Compound; Symmetry; Case; experiment; Method; Result
gallium arsenide; -; +2% biaxial strain in the (110) plane; unstrained GaAs (zincblende, F-43m): density 5.32 g/cm³ (300 K); DFT-PBEsol; "ρ 5.141 g/cm3; ⟨d_NN⟩ 2.464 Å; shortest center-to-vertex distance in the As coordination polyhedron 2.464 Å; first-shell As bond distance (max.) 2.488 Å; (110) out-of-plane strain -0.985 %"
orthorhombic indium arsenate; Cmmm; -; -; DFT-r2SCAN; "ρ 6.386 g/cm3; ⟨d_NN⟩ 1.875 Å; unit cell dimension a 6.423 Å; b lattice parameter 6.814 Å; unit-cell parameter c 3.015 Å; average As-site bond length (6 nearest neighbors) 1.874 Å"